crystal  functional  remark  result
Ca2Pt3O8 (0001) covered by SiC (111)B (F-43m)  r²SCAN+rVV10 with HSE06 band edges  -  VBM of SiC relative to Ca2Pt3O8 1.54 eV; CBM of SiC relative to Ca2Pt3O8 0.80 eV
BiO2 (100)/InGa3N4 (010) [wurtzite (11-20)]  r²SCAN+rVV10  -  work per unit area to separate the interface into two free surfaces 1.13 J/m²; minimum interfacial distance 1.99 Å; potential step due to the interface dipole -1.20 eV
RhPb2 on 6H-SiC (0001)  r²SCAN with HSE06 band edges  this method failed its lab check  Schottky barrier Φn 1.15 eV; Schottky barrier Φp 1.76 eV
Ni3B (001)/Ta5B6 (010)  r²SCAN+rVV10  -  minimum interfacial distance 1.76 Å